[r2SCAN meta-GGA] Y4Ru3Pd [P4/mmm]: number of 4d electrons per yttrium atom in filled states = 2.0, E_F-referenced center of mass of the occupied Y 4d partial DOS = -1.90 eV, number of 4d electrons per ruthenium atom in filled states = 7.5, E_F-referenced center of mass of the occupied Ru 4d partial DOS = -1.42 eV, number of 4d electrons per palladium atom in filled states = 9.3, E_F-referenced center of mass of the occupied Pd 4d partial DOS = -3.30 eV
[r2SCAN+rVV10] Rb2Te3V [P-1]: number of 4p electrons per rubidium atom in filled states = 6.0, rubidium 4p band centre (filled states only, valence band top at zero) = -11.17 eV, number of 3d electrons per vanadium atom in filled states = 3.8, vanadium 3d band centre (filled states only, valence band top at zero) = -1.62 eV, number of 5s electrons per tellurium atom in filled states = 1.8, tellurium 5s band centre (filled states only, valence band top at zero) = -10.27 eV